Simulation summary

When a film of rhombohedral Ga2O3 (10-11) on tetragonal MnF2 (100) is calculated with r2SCAN+rVV10, the work of separation is 0.76 J/m2, the shortest nearest-neighbour distance across the interface is 1.94 Å and the dipole-induced potential shift at the interface is 0.53 eV.

When the hexagonal WC (10-10)/orthorhombic SrHfO3 (010) interface is calculated with r2SCAN+rVV10 with HSE06 band edges (remark: this method failed a lab check: a barrier's change between two metals on one substrate), the n-type SBH is 3.03 eV and the p-type SBH is 2.71 eV.

We ran r²SCAN on the interface between crystalline RuTa and a-HfSiO4 (remark: a learned potential made the glass) and found that its metal work function after separation from the dielectric is 4.398 eV and its work of separation W_sep without relaxation is 2.380 J/m2.

When Pm-3m HoRh(100) on Pm-3m LaAlO3(100) is calculated with r2SCAN+rVV10 (remark: this method failed a lab check: work of separation), the work of separation is 2.16 J/m2.

When the a-Si0.9Hf0.1O2/3C-SiC heterojunction is calculated with dielectric-dependent PBE0 (remark: a learned potential made the glass; this method failed its lab check), the computed Eg (insulator) is 9.132 eV.

We ran r2SCAN+rVV10 on Pm-3m TmMg(100) on P-3m1 SrMg2As2(0001) and found that its shortest nearest-neighbour distance across the interface is 2.98 Å and its dipole-induced potential shift at the interface is 0.47 eV.

We ran r2SCAN+rVV10 with HSE06 band edges on monolayer MoS2 on IrO2(110) (remark: this method failed a lab check: a barrier's change between two contacts, against spectra) and found that its n-type SBH is 1.081 eV and its p-type SBH is 0.997 eV.

When the interface between crystalline Hf3VN4 and a-ZrO2 is calculated with r²SCAN (remark: a learned potential made the glass; this method failed its lab check), the eWF is 3.532 eV.

When I222 Ag2BaSnSe4(010) on Pnma PbBi2S4(100) is calculated with r2SCAN+rVV10 with HSE06 band edges, the valence band discontinuity ΔEv (positive if higher in Ag2BaSnSe4) is 0.77 eV.

When TiN on H-terminated diamond(110) is calculated with r2SCAN with HSE06 band edges (remark: this method failed its lab check), the n-type SBH is 4.44 eV and the p-type SBH is 0.86 eV.

When Ca on BAs (001) is calculated with r²SCAN, the γ_int is -2.12 J/m2.

When Pnma MoO3(100) on P-4m2 AlGaAs2(100) [zincblende (110)] is calculated with r2SCAN+rVV10 with HSE06 band edges, the valence band discontinuity ΔEv (positive if higher in MoO3) is -2.96 eV and the conduction band discontinuity ΔEc (positive if higher in MoO3) is -1.51 eV.

When the a-BO1.29N0.14/Si heterojunction is calculated with r2SCAN with hybrid band edges (remark: a learned potential made the glass; this method failed its lab check), the conduction band offset (BO1.29N0.14 relative to Si) is 3.547 eV and the valence band offset (hole barrier) is 4.659 eV.

We ran r2SCAN+rVV10 with HSE06 band edges on cubic Li2Se (110) grown on cubic CsPbBr3 (110) and found that its valence band discontinuity ΔEv (positive if higher in Li2Se) is -0.62 eV.

We ran r2SCAN+rVV10 with HSE06 band edges on the tetragonal CoPt (100)/SiC (110) (F-43m) interface (remark: this method failed a lab check: a barrier's change between two metals on one substrate) and found that its n-type SBH is 0.82 eV and its p-type SBH is 1.40 eV.

We ran r2SCAN with HSE06 band edges on ScAg on GaN (0001) (remark: this method failed its lab check) and found that its n-type SBH is 0.99 eV and its p-type SBH is 2.16 eV.